First-principles data

PET-OMat-S (machine-learned potential) run on AlTaNb2W4 [#12] finished: formation enthalpy = 0.0 eV per atom
RPA@PBEsol run on SrPdCuZn [#160] (remark: doubtful: it includes the strain energy of another functional's geometry) finished: formation enthalpy = -0.4 eV per atom
BEEF-vdW run on Y2WCo2 [#71] finished: formation enthalpy = -0.1 eV per atom
GGA-PBEsol run on Sc2Fe17 [R-3m] finished: formation enthalpy = 0.0 eV per atom
PET-OMat-S (machine-learned potential) run on ZrRuCoAl [F-43m] finished: formation enthalpy = -0.6 eV per atom
HSE run on MgCd7S5Se3 [#156] (remark: doubtful: it includes the strain energy of another functional's geometry) finished: formation enthalpy = -0.8 eV per atom
WC run on BiFe2AlO6 [#123] (remark: doubtful: it includes the strain energy of another functional's geometry) finished: formation enthalpy = -1.1 eV per atom
GGA-PBEsol run on K4PtP2 [#166] finished: formation enthalpy = -0.3 eV per atom